Simulation summary

1. ordered Ta₂Se₀.₅S₀.₅ (space group #99), 2D sheet, 2 layers: PBE+D3(BJ) energy of cleavage 1.14 J/m2